Crystal; Symmetry; Case; Functional; Remark; Result
GaN; P63mc; S on N's site at the I2 stacking fault on (0001), charge +1; r²SCAN; not checked against measurements; "segregation energy (on the site nearest the fault plane, negative if bound, from the side of the polar fault on which the guest's energy is lower) 0.013 eV; segregation energy (on the lowest site near the fault, negative if bound, from the side of the polar fault on which the guest's energy is lower) -0.017 eV"
CoSi (cobalt monosilicide); P2_13; -; PBEsol on rescaled r2SCAN geometries; -; bulk density of states at the Fermi level 0.159 states/(eV atom)
H-covered AlN(0001)-2×2 with N adatoms; -; neutral Ga atom on Al's site, in-plane supercell area of 1.00 nm²; r2SCAN+rVV10; this method missed its lab check; "segregation energy from the fifth atomic layer to the top atomic layer (a covered site) (negative if favourable) -0.38 eV; segregation energy from the fifth atomic layer to the top atomic layer (a site that bears an adatom) (negative if favourable) -0.19 eV; segregation energy from the fifth atomic layer to the third atomic layer (negative if favourable) -0.25 eV"
B-ditantalum pentoxide; -; Pd_i; HSE; "a lower state may be missing; less sure for a partly filled d or f shell; the host's gap is unsure; this method missed its lab check"; "transition level above valence band (+1/0) 3.01 eV; transition level below conduction band (+1/0) 1.75 eV"
a-HfO2 and a-SiO2 between two TiN(001) electrodes (+1.7 O/nm²); -; "O atom (bonded to 2 Si at 1.63 to 1.65 Å with an angle of 125°; 3.9 Å into the amorphous SiO2 from the electrode's outer plane) in a stack"; r²SCAN; one small model of the interface; "Bader charge of O (ground state) -1.67 e; gain of electrons on the atom with a core hole (in the bands within about 1 eV of the Fermi level) 0.00"
elementary step cyclo[CH(CH3)CH2CH2CH2CH2]* → cyclo[C(CH3)CH2CH2CH2CH2]* + H* on the Pt(111) surface; -; -; harmonic transition-state theory on RPBE//rev-vdW-DF2; -; "log10 of the backward rate constant in s⁻¹ (300 °C, per site at unit coverages) 6.7; log10 of the reaction probability per collision from the gas (300 °C) -16.7"
cleavage of the Si–O bond in the Zr silicate model cluster Si(OH)3-OZr(OH)3 by aqueous HF in the presence of H3O⁺; -; microsolvated by 3 additional H2O, c(preassociated etchant) = 1 mol/L, associative path; ωB97M-V/SMD//B3LYP-D4; "this method missed its lab check; includes the metal's uptake of water; the metal may hold too few waters; forms with a further bridge, which can be much lower, were left out"; Gibbs energy of the product complex relative to the separated reactants (25 °C) -74.1 kJ/mol
InP (indium monophosphide); F-43m; relaxed [100] tensile loading at a fixed hydrostatic pressure of 4 GPa, with the pressurized crystal as the stress and strain reference; r²SCAN; -; "volume change (at 1% tensile strain) 0.2 %; volume change (at 2.5% tensile strain) 0.6 %; volume change (at 5% tensile strain) 1.2 %; volume change (at 7.5% tensile strain) 1.8 %; volume change (at 10% tensile strain) 2.5 %; volume change (at 12.5% tensile strain) 3.3 %"
interstitial hydrogen in low-density amorphous InGaZnO4 (4.75 g/cm³); -; mean of the values at the individual sites; HSE06 (relaxed in HSE06) + transition-state theory with r2SCAN prefactors; "a learned potential made the glass; not checked against measurements"; "log10 of the lowest-barrier hop's rate per second (charge +1, the proton moves to another O, at 100 °C) 3.8; log10 of the lowest-barrier hop's rate per second (charge +1, the proton moves to another O, at 250 °C) 6.2; log10 of the lowest-barrier hop's rate per second (charge +1, the proton moves to another O, at 400 °C) 7.7"
second intermediate in the aqueous cleavage of the Si-O bond of Si(OH)3-OB(OH)3⁻ (a cluster model of borosilicate glass) by F⁻; -; "3 further explicit waters, etchant at 1 mol/L, associative path; at this point: adduct"; ωB97M-V/SMD//B3LYP-D4; continuum solvation is poor at so high a charge; "Si-O Wiberg bond order (bond to the leaving group) 0.41; intrinsic atomic orbital charge on the central Si 1.91 e; intrinsic atomic orbital charge on the leaving O -0.78 e; Si-F Wiberg bond order (new bond) 0.49"
gas-phase silylation MoH2Cp2 + SiH2Cl2 → MoH(SiHCl2)Cp2 + H2; -; -; ωB97X-D3(BJ); -; "activation entropy at 298 K and 1 bar (from separated reactants, singlet path) -156.9 J/(mol K); zero-point contribution to the activation enthalpy (from separated reactants, singlet path) -7.7 kJ/mol"
wurtzite AlN alloyed with Lu at 8.33% of the cation sites; -; (0001)-oriented film at +2% biaxial strain, single Al44Lu4N48 special quasirandom structure; r2SCAN+rVV10; -; "volume per cation site 22.15 Å³; c/a ratio 1.533; mean internal parameter u 0.3910; mean in-plane stress (positive if tensile) 7.9 GPa"
clean (10-10) surface of ruthenium; -; reaction SiMe3(NMe2) → SiMe3* + NMe2* (SiMe3(NMe2) = (dimethylamino)trimethylsilane), A = 0.92 nm² per cell; optB88-vdW//r2SCAN+rVV10; "r2SCAN+rVV10 missed its lab check on barriers; its electronic state is in doubt; r2SCAN+rVV10's magnetism here may be an artefact"; "activation barrier (from the adsorbed state) 1.20 eV; transition-state energy (relative to the separated reactants) -0.43 eV"
gaseous WO2(OH); -; name: hydroxodioxotungsten; PBE0-D3(BJ)//ωB97X-D3(BJ); not checked against measurements; "vertical ionization energy 9.78 eV; adiabatic ionization energy 9.11 eV; vertical electron affinity 1.88 eV; adiabatic electron affinity 2.04 eV; anion vertical detachment energy 2.20 eV"
aqueous cleavage of the Si-N bond of Si(NH2)3-NH2 (a cluster model of silicon nitride) by H2O2 (keeping its O-O bond); -; 3 additional explicit water molecules, 1 M etchant, associative mechanism; DLPNO-CCSD(T)/CBS//B3LYP-D4 plus ωB97M-V/SMD solvation; this method missed its lab check; "Gibbs energy of the reactant complex relative to the separated reactants (25 °C) 14.1 kJ/mol; Gibbs energy of the first transition state relative to the separated reactants (Si-O forms, 25 °C) 58.9 kJ/mol; Gibbs energy of the intermediate relative to the separated reactants (adduct, 25 °C) -3.8 kJ/mol; Gibbs energy of the second transition state relative to the separated reactants (Si-N breaks, 25 °C) 13.6 kJ/mol; Gibbs energy of the product complex relative to the separated reactants (25 °C) -47.8 kJ/mol"
amorphous In-Ga-Zn oxide (In:Ga:Zn = 1:3:6); -; "O atom (bonded to 1 In and 3 Zn; 2.87 Å from the defect) at an O vacancy (charge 0; the missing O was bonded to 1 In and 2 Zn; nearest metals Zn at 1.6 Å, Zn at 1.7 Å, In at 1.9 Å, Zn at 3.0 Å and Zn at 3.0 Å)"; r²SCAN; "such values missed their lab check; a learned potential made the glass"; "quadrupole coupling C_Q of ¹⁷O -2.98 MHz; field-gradient asymmetry η 0.72"
4H-SiC; P63mc; Cr on C's site, 4H polytype, quasi-cubic (k) C site, charge +1, 3 unpaired electrons, Cr relaxed off the site, like an interstitial beside a vacancy, no free-carrier scattering, 1e20 defects/cm³; r2SCAN + T-matrix and Boltzmann transport; "this method missed its lab check on dopants that give free carriers; the defect's scattering is probably a little low; leaves out scattering by the defect's spin or reorientation"; "lattice thermal conductivity at 300 K (perpendicular to c) 156 W/(m K); lattice thermal conductivity at 300 K (along c) 146 W/(m K)"
second transition state in the aqueous cleavage of the Si-O bond of SiH3-OSiH3 (a cluster model of hydrogen silsesquioxane) by HF with H3O⁺; -; "3 further explicit waters, etchant at 1 mol/L, its parts already together, associative path; at this point: H transfer"; B3LYP-D4/C-PCM; -; "Si-O distance (bond to the leaving group) 1.879 Å; magnitude of the imaginary frequency 430 cm-1"
oxygen vacancy in amorphous mixed In–Zn oxide, metal ratio In:Zn = 1:5; -; structure 5, 150 atoms per cell; HISS; "a learned potential made the glass; not checked against measurements; the highest saddle's energy is only estimated"; long-range migration barrier from the deepest site (charge +2) 1.61 eV
rock salt GaN with Ca on 4.17% of the cation sites and Ta on 2.08% of the cation sites; -; stress-free, one quasi-random Ga45Ca2TaN48 cell; r²SCAN; the same calculation in r2SCAN+rVV10 missed its lab check; energy relative to the wurtzite phase 822.3 meV per formula unit
amorphous In-Ga mixed oxide with a molar In-to-Ga ratio of 1:1; -; "O atom (bonded to 2 In and 1 Ga; 3.44 Å from the defect) at interstitial H (charge -1; as H on metal; nearest metals In at 1.8 Å, Ga at 2.3 Å, Ga at 2.9 Å, In at 3.0 Å and Ga at 3.2 Å)"; LAK on r2SCAN geometries; "such values missed their lab check; a learned potential made the glass; usually not the lowest form at this charge"; quadrupole coupling C_Q of ¹⁷O 6.16 MHz
addition channel of the gas-phase WO2Cl2 + NH3 reaction leading to W(NH2O)(OH)Cl2; -; -; PBE0-D3(BJ) on a saddle from the learned potential OrbMol-v2; "not checked against measurements; DFT didn't confirm this saddle; strong spin-orbit coupling is left out"; transition-state electronic energy relative to the separated reactants (singlet path, step 1 of 2) 376.1 kJ/mol
Pca2₁ HfO2 with an uncompensated oxygen-vacancy concentration of 3.12% of the O sublattice; -; single-domain (001)-oriented film, 0% biaxial strain, Hf32O62 supercell, axis 1 along the long axis, axis 3 along the polarization referenced to fluorite; r2SCAN+rVV10; not checked against measurements; "piezoelectric constant e33 -1.65 C/m²; piezoelectric constant e31 -1.42 C/m²; piezoelectric constant e32 -1.42 C/m²; piezoelectric constant e15 -0.19 C/m²; piezoelectric constant e24 0.65 C/m²"
gaseous SiCl3(Me-amd); -; name: trichloro(N,N'-dimethylacetamidinato)silane; ωB97M-V//ωB97X-D3(BJ); -; root-mean-square radius of the extra electron's orbital in the relaxed anion 1.9 Å